First-principles data

Within WC, TiMoFe2 (space group P4/mmm) is found to have a net magnetization of 0.45 μ_B/atom.